{"compound": "cubic BaCl2", "space_group": "Fm-3m", "method": "GW (G0W0 from PBE)", "theoretical E_g^dir [eV]": 7.884}
{"compound": "GeTi2O6", "space_group": "C2", "method": "DFT-HSE06", "theoretical E_g^dir [eV]": 5.581}